Task: estimate the SCAN result for ε-TaN (P-62m).
Answer: DOS within ~0.2 eV of E_F 0.090 states/eV per atom

Q: What does DFT (PBEsol) give for AgBC4N4 (P-43m) (+0.75% axial strain in the [111] direction)?
A: The energy relative to the unstrained structure is 0.065 meV/atom and the applied uniaxial stress (σ > 0 for tension) is 0.151 GPa.

Task: estimate the SevenNet-0 (machine-learned potential) result for Ta4CO (C2/m) (remark: without LO-TO splitting).
Answer: top zone-centre optical mode 613 cm^-1

Task: estimate the PET-OMat-S (machine-learned potential) result for GaAl4N5 (Immm).
Answer: Hill shear modulus 178.7 GPa, VRH-averaged elastic modulus E 435.7 GPa, Hill-averaged Poisson ratio 0.219, speed of sound (longitudinal, polycrystalline) 10.24 km/s, speed of sound (shear waves, polycrystal) 6.142 km/s and elastic Debye temperature θ_D 984.3 K

Q: What does DFT (PBEsol) give for ScAl (P21/m)?
A: The calculated E_g is 0.00 eV.

Task: estimate the DFT (PBEsol) result for Lu2ScInGaN5 (Imm2).
Answer: hole effective mass m_h* harmonically averaged over directions 0.431 m_0 and ω_max(Γ) of the simulation cell 621.7 cm^-1

Q: What does PET-MAD-S 1.6 (machine-learned potential) give for Ta3V2W (Cmmm)?
A: The Hill shear modulus is 45.55 GPa, the VRH-averaged elastic modulus E is 124.9 GPa, the Hill-averaged Poisson ratio is 0.371, the speed of sound (longitudinal, polycrystalline) is 3.973 km/s, the speed of sound (shear waves, polycrystal) is 1.798 km/s and the elastic Debye temperature θ_D is 238.2 K.

Q: What does DFT (PBEsol) give for BaCu2InS4 (I-42m)?
A: The elastic stiffness c33 is 64.53 GPa, the elastic stiffness c44 is 20.50 GPa, the Hill-averaged Poisson ratio is 0.342, the speed of sound (longitudinal, polycrystalline) is 4.326 km/s, the speed of sound (shear waves, polycrystal) is 2.121 km/s and the elastic Debye temperature θ_D is 255.3 K.